DFT results

HgC4N2H4Cl2 (space group C2/m) by r2SCAN+rVV10 and r2SCAN => hole polaron effective mass 5.1 m0
monoclinic gallium oxide, V_O–V_O by HSE06 hybrid DFT => E_bind for EF = Ev + Eg/2 (> 0 is attractive) -0.82 eV, E_bind for n-type limit, EF = Ec (> 0 is attractive) 0.14 eV, E_bind for neutral pair from neutral constituents (> 0 is attractive) 0.14 eV
C13H13N3O5 (space group P-1) by r2SCAN+rVV10 shifted to the HSE06 gap => 589 nm refractive index 3.12
Sr2MnPt3Ge4 (space group P-4m2) by r2SCAN with spin–orbit coupling => μ_orb of Mn (spins ∥ c) 0.007 μB, orbital moment μL of Mn for spins parallel to the a axis 0.007 μB
PtAgAu2 (space group P4/mmm) by r2SCAN meta-GGA => principal component of the electric field gradient at the platinum site -0.78 ×10²¹ V/m², Pt quadrupolar asymmetry parameter ηQ 0.00, principal component of the electric field gradient at the gold site 1.26 ×10²¹ V/m², Au quadrupolar asymmetry parameter ηQ 0.00
Lu3BC3 (space group Cmcm), n-type carriers by r2SCAN with spin–orbit coupling (remark: The undoped crystal's own electrons and holes change the coefficient by 10 μV/K or more up to 10²¹ per cm³ at 300 K, up to 10²¹ at 600 K and up to 10²¹ at 900 K, and the second set's often at heavier doping and lower temperature too. Those values hang on the overlap, and on giving electrons and holes the same relaxation time. r2SCAN can close a real gap) => S at carrier concentration 1e+19 cm⁻³ and T = 600 K -6 μV K⁻¹, S at carrier concentration 1e+21 cm⁻³ and T = 600 K -8 μV K⁻¹
Ba4MgSi2N6 (space group Fddd), Nd_Ba, Wyckoff site 16g, x = 0.12, y = 0.12, z = 0.29, growth conditions minimizing the defect's E_form by r2SCAN with HSE06 band edges (remark: further charges may be stable) => formation energy (EF = Eg/2) 0.04 eV
Cu3ZnMn4O12 (space group Im-3) by r2SCAN meta-GGA => Dsw 163 meV Å², micromagnetic exchange constant 3.2 pJ/m